Calculated properties

[DFT-r2SCAN] YbTaO4 (P2/c): specific heat cv at 298 K = 0.272 kJ/(kg K)
[DFT-r2SCAN] wurtzite-derived Zn3MoN4: spontaneous polarization = 132 μC/cm2, upper bound on the polarization switching barrier = 205 meV/atom, polar double-well depth (upper bound) = 205 meV/atom, intrinsic coercive field Ec (upper bound) = 34.5 MV/cm, nonpolar reference energy per atom above the polar state = 205 meV/atom
[HSE06 with spin–orbit coupling] As1 Sb3 Te6 (P21/m), conduction-band electrons: thermoelectric power at 900 K and a carrier density of 1e+18 cm⁻³ = -139 μV/K, thermoelectric power at 900 K and a carrier density of 1e+19 cm⁻³ = -161 μV/K, thermoelectric power at 900 K and a carrier density of 1e+20 cm⁻³ = -146 μV/K, thermoelectric power at 900 K and a carrier density of 1e+21 cm⁻³ = -55 μV/K
[r2SCAN with spin–orbit coupling] Tl2PbZrS4 (C2/c), holes (remark: The undoped crystal's own electrons and holes change the coefficient by 10 μV/K or more up to 10¹⁸ per cm³ at 900 K, and the second set's often at heavier doping and lower temperature too. Those values hang on the gap, and on giving electrons and holes the same relaxation time. r2SCAN usually makes a gap too narrow. HSE06 gives these bands a gap of 1.19 eV): thermoelectric power at 900 K and a carrier density of 1e+18 cm⁻³ = 528 μV/K, thermoelectric power at 900 K and a carrier density of 1e+19 cm⁻³ = 349 μV/K, thermoelectric power at 900 K and a carrier density of 1e+20 cm⁻³ = 179 μV/K, thermoelectric power at 900 K and a carrier density of 1e+21 cm⁻³ = 86 μV/K